{"compound": "hexagonal Lu₃CuSiSe₇", "space_group": "P6₃", "system": "using the La₃CuSiSe₇ cell parameters", "method": "HSE", "calculated minimum direct band gap [eV]": 2.775}